| Compound | Space group | System | Method | Remark | Result |
|---|---|---|---|---|---|
| the aqueous cleavage of the Si-C bond of Si(NH2)3-CH2SiH3 (a cluster model of SiCN) by water | - | 3 further explicit waters, in pure water, associative path | ωB97M-V/SMD//B3LYP-D4 | this method missed its lab check | ΔE_el(separated reactants → product complex) -155.1 kJ mol⁻¹ |
| Ta at the (10-12)[1-210] symmetric tilt grain boundary in hcp Ru | - | substituting for Ru, 5.84 solute atoms per nm² | PBEsol + Landauer transport | the same calculation in r2SCAN missed its lab check on pure metals' clean boundaries; may not be converged | segregation-induced change in GB specific resistance 0.072 fΩ m²; specific resistance 0.616 fΩ m²; average electron reflection coefficient 51.6 %; G/A (Landauer) 0.8374 ×10¹⁵ S/m² |
| gaseous Ru(Me-amd)2(CO)⁺ | - | doublet, cation of: carbonylbis(N,N'-dimethylacetamidinato)ruthenium | ωB97X-D3(BJ) | - | largest N–Ru–N bond angle 168 degrees |
| SiC | P63mc | slip by 1/3[1-100] on the (0001) plane, 6H stacking, glide-set slip, normal tension set by 3% strain and held constant, its mechanical work counted in the energy | r2SCAN | - | length of the slip vector, b 1.777 Å |
| wurtzite AlN with 33.3% Sc on the cation sublattice | - | (0001) film, equibiaxial strain +2%, one SQS realization, cell contents Al32Sc16N48 | r2SCAN | the same calculation in r2SCAN+rVV10 missed its lab check | high-frequency dielectric constant perpendicular to the c axis 4.99; optical dielectric constant along the c-axis 5.28 |
| the first transition state in the aqueous cleavage of the Si-O bond of Si(OSiH3)2(OH)-OSiH3 (a cluster model of SiO2) by acetic acid | - | 3 further explicit waters, etchant at 1 mol/L, associative path; at this point: Si-O forms and 2 H transfers | B3LYP-D4/C-PCM | - | length of the Si–O bond to the leaving group 1.637 Å; magnitude of the imaginary vibrational frequency 75 cm⁻¹; forming Si–O bond distance 2.185 Å; angle of the bond being formed to the leaving-group bond 82 degrees |
| gaseous Ir(NH2) | - | name: amidoiridium | binary-encounter-Bethe (BEB) theory on Hartree-Fock orbitals with an ωB97M-V threshold | not checked against measurements; its ionization threshold is unsure; Hartree-Fock's electronic state may differ from DFT's | peak total electron-impact ionisation cross-section 9.20 Å²; position of the maximum in the electron ionisation cross-section 71 eV |
| gas-phase dissociation CF3CH2OCF2CHF2⁻ (in loosely held pieces) → CF3CH2OCF2 + CHF2⁻ | - | parent molecule: 1,1,2,2-tetrafluoroethyl 2,2,2-trifluoroethyl ether | ωB97M-V//ωB97X-D3(BJ) | not checked against measurements | dissociation energy at 0 K 4.13 eV |
| amorphous Al2O3 with 7.2×10¹⁴ OH/cm² | - | reaction O-H* + Ru(EtCp)2 → O-Ru(EtCp)* + EtCpH (Ru(EtCp)2 = bis(ethylcyclopentadienyl)ruthenium) at a full inhibitor layer of aniline (bound by aniline + OH* → C6H6N* + H2O; 4.5 per nm²), surface cell area 1.11 nm², p = 10 Pa | transition-state theory on HSE06-D3(BJ)//r2SCAN+rVV10 | not checked against measurements; from a constrained structure, not a true saddle; one patch of a glass that a learned potential made; the slab has a lower form; with estimated vibrations | base-10 logarithm of the unimolecular rate constant from the adsorbed state in s⁻¹ at 250 °C -80.6 |
| Ir | Fm-3m | kink in the step along [011] on the (100) surface, unreconstructed, from the vicinal (11 -2 1) surface with kinks 8.1 Å apart and terraces 9.9 Å wide | r2SCAN+rVV10 on rescaled PBEsol geometries | this method missed its lab check | kink formation energy E_k 273 meV; average thermal kink spacing estimated at 25 °C for non-interacting kinks 5600 nm; average thermal kink spacing estimated at 200 °C for non-interacting kinks 110 nm; average thermal kink spacing estimated at 400 °C for non-interacting kinks 15 nm |
| amorphous InGaZnO4 (cooled at 3 K/ps) | - | Ga atom (bonded to 5 O; 3.98 Å from the defect) at interstitial H (charge -1; as H on metal; nearest metals Zn at 1.8 Å, In at 1.9 Å, Zn at 2.5 Å, In at 3.4 Å and Zn at 3.5 Å) | r2SCAN | not checked against measurements; a learned potential made the glass; usually not the lowest form at this charge; includes a lasting rearrangement of the glass; without the cell's charged background, about 0.2 eV higher per unit of positive charge; with the core hole its sign may differ | initial-state Ga 1s core-level binding energy shift relative to the Ga average in the defect-free film -0.11 eV; Ga 1s BE shift (initial state only, same atom, defective minus pristine) -0.14 eV |
| Pt2Si(112) surface | I4/mmm | axes: 4.0 × 4.0 × 6.0 Å | optB88-vdW//rev-vdW-DF2 | not checked against measurements | surface energy 1.50 J/m^2 |